Computed values

| Compound | Symmetry | Functional | Distance to the convex hull [meV per atom] | Cohesive energy E_c [eV per atom] | Crystallographic density D_x [g/cm³] | Energy of formation including the spin-orbit interaction [eV per atom] |
|---|---|---|---|---|---|---|
| AgBi(CO3)2 | C2/c | r2SCAN meta-GGA | 34 | 4.96 | 5.52 | -1.165 |